First-principles data

Formula	Case	Method	Remark	¹⁷O quadrupolar coupling constant C_Q [MHz]
InGaZnO4 in the amorphous state	O atom (bonded to 2 In and 1 Ga; 3.04 Å from the defect) at interstitial H (charge +1; as a hydroxyl; nearest metals In at 2.6 Å, Ga at 2.7 Å, Zn at 2.7 Å, Zn at 2.8 Å and Ga at 3.0 Å)	HSE06 on r²SCAN geometries	such values missed their lab check; a learned potential made the glass; the sign means little, as η is near 1	-3.82